Simulation summary

At the r2SCAN+D3(BJ) level, Au2Cu [P-62m] shows a near-Fermi-level density of states (DOS, window half-width ≈ 0.2 eV) of 0.269 states/eV per atom. At the HSEsol level, a (110)-oriented CoPtNi2 surface [P4mm] (7.4 Å film) shows a near-Fermi-level density of states (DOS, window half-width ≈ 0.2 eV) of 0.267 states/eV per atom, an electron spin polarization in an energy window around E_F of -10.97 % and a maximum local spin moment of 2.224 μB. At the optB88-vdW level, Ti2Ge [P4/nmm] shows a near-Fermi-level density of states (DOS, window half-width ≈ 0.2 eV) of 0.922 states/eV per atom. According to r2SCAN+SOC, rock-salt ZrN [Fm-3m] has a near-Fermi-level density of states (DOS, window half-width ≈ 0.2 eV) of 0.324 states/eV per atom and a mean Fermi velocity ⟨v_F⟩ of 10.36 10⁵ m/s. According to optB88-vdW, a 2D sheet of InAlTe3 [R3m] (1 layer) has a near-Fermi-level density of states (DOS, window half-width ≈ 0.2 eV) of 0.352 states/eV per atom. According to DFT (r2SCAN), a (110)-oriented NbRh surface [Pmma] (5.1 Å film) has a near-Fermi-level density of states (DOS, window half-width ≈ 0.2 eV) of 0.817 states/eV per atom. At the hybrid DFT (HSE06) level, a (100)-oriented Rh5Ge3 surface [Pbam] (10.8 Å film) shows a near-Fermi-level density of states (DOS, window half-width ≈ 0.2 eV) of 0.430 states/eV per atom. At the MVS level, the (100) surface of SrIrNiSb2 [P4/nmm] (13.6 Å film) shows a near-Fermi-level density of states (DOS, window half-width ≈ 0.2 eV) of 0.603 states/eV per atom. According to hybrid DFT (HSE06), LaCoNiP2 [I-4m2] has a near-Fermi-level density of states (DOS, window half-width ≈ 0.2 eV) of 0.367 states/eV per atom, an electron spin polarization in an energy window around E_F of -9.82 % and a maximum local spin moment of 1.592 μB. At the DFT (r2SCAN) level, a (100)-oriented Ag5Cu3 surface [C2/m] (9.0 Å film) shows a near-Fermi-level density of states (DOS, window half-width ≈ 0.2 eV) of 0.296 states/eV per atom. According to HISS+SOC, the (101) surface of Ru2ZnAl3 [P4/mmm] (5.8 Å film) has a near-Fermi-level density of states (DOS, window half-width ≈ 0.2 eV) of 0.377 states/eV per atom. According to DFT (r2SCAN), a (110)-oriented Zr2NbPd surface [P4/mmm] (7.1 Å film) has a near-Fermi-level density of states (DOS, window half-width ≈ 0.2 eV) of 1.511 states/eV per atom.